We ran rev-vdW-DF2 on SnPbSSe (space group No. 6) (-1.5% uniaxial strain along [010]) and found that its longest distance from Sn to its first shell of neighbours is 2.799 Å.

We ran PBEsol on Cu6GaSn (space group No. 25) and found that its longest distance from Sn to its first shell of neighbours is 2.696 Å.